DFT results

AlFeCa3Si3O12 [Ia-3, no. 206] by r2SCAN+U => bulk modulus 163 GPa
RhPtGe2 [P21/m] by r2SCAN => interband ε2 (3 eV) 15, interband ε2 (5 eV) 12
BaPF6Cl [R3m, no. 160] by r2SCAN => field gradient Vzz (Ba) -2.09 ×10²¹ V/m², field gradient's asymmetry (Ba) 0.00, quadrupole coupling size (Ba) 11.9 MHz, highest NQR line (Ba) 5.95 MHz, field gradient Vzz (P) -0.20 ×10²¹ V/m², field gradient's asymmetry (P) 0.00
WTiCa2O6 [P-1, no. 2] by r2SCAN+U => shear modulus 69.7 GPa, Young's modulus 186 GPa, Poisson ratio 0.33, density 5.79 g/cm³, hydrostatic bulk modulus 181 GPa, universal anisotropy index 1.5
Pt2CsS3 [R-3m, no. 166] by r2SCAN+rVV10 => gap slope with pressure -23.8 meV/GPa, calculated gap slope with log volume 0.85 eV, calculated least direct gap slope with log volume 0.97 eV, hydrostatic bulk modulus 35.5 GPa
AgMgScY [P4mm, no. 99] by r2SCAN => field gradient Vzz (Y) -0.57 ×10²¹ V/m², field gradient's asymmetry (Y) 0.00, field gradient Vzz (Sc) 1.48 ×10²¹ V/m², field gradient's asymmetry (Sc) 0.00, quadrupole coupling size (Sc) 7.86 MHz, highest NQR line (Sc) 1.68 MHz
Au2Y3Si4 [C2/m, no. 12] by r2SCAN => mean Bader basin volume (Y) 15.5 Å³, mean Bader basin volume (Au) 27.4 Å³, mean Bader basin volume (Si) 20.0 Å³
TlBi3O4Cl2 [Amm2] by r2SCAN+rVV10 => energy of formation -1.38 eV per atom
Au7In2Ga2 [C2/m] by r2SCAN => nearest neighbours (Au–Ga) 2.56 Å, nearest neighbours (Au–Au) 2.81 Å, nearest neighbours (Au–In) 2.84 Å
In5Ce2Cl12 [C2/m, no. 12] by r2SCAN+U => nearest neighbours (In–Cl) 2.72 Å, nearest neighbours (Ce–Cl) 2.82 Å
AlCu6Y12 [Im-3, no. 204] by r2SCAN => permittivity at 633 nm (ε1) -2.4, permittivity at 633 nm (ε2) 15
Fe2Sb3Se [Pm] by r2SCAN => states at the Fermi level per eV per atom of its element (Fe 3d) 0.72, states at the Fermi level per eV per atom of its element (Sb 5s) 0.012, states at the Fermi level per eV per atom of its element (Sb 5p) 0.17, states at the Fermi level per eV per atom of its element (Se 4p) 0.12